Computed values

r2SCAN+rVV10 on rescaled rev-vdW-DF2 geometries run on substitutional Pt on one Si site 3.1 Å below the Si-terminated C54-TiSi2(111) surface, axis convention a < b < c (remark: the same calculation in rev-vdW-DF2 missed its lab check on pure metals; the clean surface is partly reconstructed) finished: E_sub (Pt replacing Si, solid Pt and Si as references) = 0.00 eV, segregation energy ΔE_seg referenced to a like site 4.4 Å beneath the surface (negative values favour this site) = -0.28 eV
rev-vdW-DF2 run on single Al dopant replacing a host atom 2.3 Å under the Ru(10-11) surface (remark: this method missed its lab check on pure metals) finished: E_sub (Al replacing Ru, solid Al and Ru as references) = -0.58 eV, segregation energy ΔE_seg referenced to a like site 4.4 Å beneath the surface (negative values favour this site) = 0.05 eV
rev-vdW-DF2 run on Ge in place of one Ni atom 1.7 Å below the Ni/Si-terminated NiSi(111) surface, axes b < a < c (remark: this method missed its lab check on pure metals; metastable, as the impurity lies over 1 eV lower away from the site) finished: Ge_Ni defect formation energy (μ_Ge from solid Ge, μ_Ni from ferromagnetic bulk Ni) = 2.29 eV, segregation energy ΔE_seg referenced to a like site 4.0 Å beneath the surface (negative values favour this site) = -0.66 eV
RPBE on rescaled rev-vdW-DF2 geometries run on hexagonal MoSi2(10-11) surface (Si-terminated) containing one P-on-Mo point defect at a depth of 1.7 Å, P moves off-site on relaxation (remark: the same calculation in rev-vdW-DF2 missed its lab check on pure metals; metastable, as the impurity lies lower away from the site) finished: substitution energy of P for Mo (P referenced to gas-phase PH3 minus 3/2 H2, Mo to solid Mo) = 1.99 eV, segregation energy ΔE_seg referenced to a like site 4.6 Å beneath the surface (negative values favour this site) = -2.36 eV
BEEF-vdW on rescaled rev-vdW-DF2 geometries run on B_Al in Al3Sc(111) (Al/Sc-terminated, site depth 2.5 Å) (remark: the same calculation in rev-vdW-DF2 missed its lab check on pure metals) finished: substitution energy of B for Al (B referenced to gas-phase BH3 minus 3/2 H2, Al to solid Al) = 1.09 eV, segregation energy ΔE_seg referenced to a like site 4.9 Å beneath the surface (negative values favour this site) = -0.13 eV
RPBE on rescaled rev-vdW-DF2 geometries run on single Zn dopant replacing a host atom 3.0 Å under the Mo(100) surface (remark: the same calculation in rev-vdW-DF2 missed its lab check on pure metals) finished: E_sub (Zn replacing Mo, solid Zn and Mo as references) = 0.46 eV, segregation energy ΔE_seg referenced to a like site 4.6 Å beneath the surface (negative values favour this site) = -0.42 eV
rev-vdW-DF2 run on single Ge-for-Rh substitution in the uppermost atomic plane of Rh(100) (remark: this method missed its lab check on pure metals) finished: E_sub (Ge replacing Rh, solid Ge and Rh as references) = -1.71 eV, segregation energy ΔE_seg referenced to a like site 3.7 Å beneath the surface (negative values favour this site) = -1.14 eV
rev-vdW-DF2 run on substitutional F at a top-layer Si site of the Si-terminated CoSi2(111) surface (remark: this method missed its lab check on pure metals; the thin clean slab is slightly more stable with its upper planes slid) finished: F-for-Si substitutional energy with μ(F) = E(HF, gas) − ½E(H2, gas) and μ(Si) = E(solid Si) per atom = 1.30 eV, segregation energy ΔE_seg referenced to a like site 6.1 Å beneath the surface (negative values favour this site) = -1.45 eV
BEEF-vdW on rescaled rev-vdW-DF2 geometries run on substitutional Ge on the Ni site 0.7 Å below the Ni-terminated δ-Ni2Si(100) surface, lattice parameters b < a < c, Ge moves off the lattice site on relaxation (remark: the same calculation in rev-vdW-DF2 missed its lab check on pure metals; the clean slab may be magnetic) finished: Ge_Ni defect formation energy (μ_Ge from solid Ge, μ_Ni from ferromagnetic bulk Ni) = 0.13 eV
RPBE on rescaled rev-vdW-DF2 geometries run on silver substituted for one titanium atom lying 1.3 Å beneath the aluminum-terminated (110) surface of gamma TiAl, Miller indices refer to the four-atom cell (remark: the same calculation in rev-vdW-DF2 missed its lab check on pure metals) finished: E_sub (Ag replacing Ti, solid Ag and Ti as references) = 0.61 eV, segregation energy ΔE_seg referenced to a like site 4.2 Å beneath the surface (negative values favour this site) = -0.22 eV
BEEF-vdW on rescaled rev-vdW-DF2 geometries run on single O dopant replacing a host atom 2.2 Å under the Ir(111) surface, O moves off-site on relaxation (remark: the same calculation in rev-vdW-DF2 missed its lab check on pure metals) finished: O-for-Ir substitutional energy with μ(O) = E(H2O, gas) − E(H2, gas) and μ(Ir) = E(solid Ir) per atom = 3.79 eV, segregation energy ΔE_seg referenced to a like site 4.4 Å beneath the surface (negative values favour this site) = -0.45 eV
rev-vdW-DF2 run on single Ag dopant replacing a host atom 3.6 Å under the Cu(100) surface (remark: this method missed its lab check on pure metals) finished: E_sub (Ag replacing Cu, solid Ag and Cu as references) = 0.40 eV, segregation energy ΔE_seg referenced to a like site 5.4 Å beneath the surface (negative values favour this site) = 0.00 eV
rev-vdW-DF2 run on substitutional Sn at the Nb site 1.2 Å below the Si-terminated NbSi2(10-12) surface, Sn moves off-site on relaxation (remark: this method missed its lab check on pure metals) finished: Sn-for-Nb substitution energy vs. α-Sn(s) and Nb(s) = 1.55 eV, segregation energy ΔE_seg referenced to a like site 4.1 Å beneath the surface (negative values favour this site) = -2.96 eV
BEEF-vdW on rescaled rev-vdW-DF2 geometries run on substitutional Cu on one Si site 1.9 Å below the Si-terminated TaSi2(10-12) surface (remark: the same calculation in rev-vdW-DF2 missed its lab check on pure metals) finished: E_sub (Cu replacing Si, solid Cu and Si as references) = 1.46 eV, segregation energy ΔE_seg referenced to a like site 4.2 Å beneath the surface (negative values favour this site) = 0.13 eV
rev-vdW-DF2 run on single F dopant replacing a host atom 2.2 Å under the W(110) surface (remark: this method missed its lab check on pure metals) finished: F-for-W substitutional energy with μ(F) = E(HF, gas) − ½E(H2, gas) and μ(W) = E(solid W) per atom = 4.07 eV, segregation energy ΔE_seg referenced to a like site 4.4 Å beneath the surface (negative values favour this site) = -0.54 eV